With optB86b-vdW on r2SCAN geometries, we obtain for lithium diffusion by exchange with a vacancy in cubic RhAl (space group Pm-3m) (Al-site substitutional–vacancy pair, vacancy also on the Al site) (remark: not checked against measurements; may not be converged with the cell's size) a solute–vacancy binding energy (positive = attractive) of -0.18 eV.

With optB86b-vdW on r2SCAN geometries, we obtain for silicon diffusion by exchange with a vacancy in cubic AuAl2 (space group Fm-3m) (Al-site substitutional–vacancy pair, vacancy also on the Al site) (remark: not checked against measurements) a solute–vacancy binding energy (positive = attractive) of 0.22 eV.

With PBEsol on r2SCAN geometries, we obtain for iron diffusion by exchange with a vacancy in tetragonal TiTaN2 (space group I41/amd) (ordered compound, not a random alloy, X_N–V_N pair (X = migrating atom)) (remark: not checked against measurements) a solute–vacancy binding energy (positive = attractive) of 0.50 eV.

Calculations on silver diffusion by exchange with a vacancy in hexagonal MoP (space group P-6m2) (Mo-site substitutional–vacancy pair, vacancy also on the Mo site) with optB86b-vdW on r2SCAN geometries (remark: not checked against measurements; a structure wasn't relaxed in its final electronic state) yield a solute–vacancy binding energy (positive = attractive) of 0.24 eV.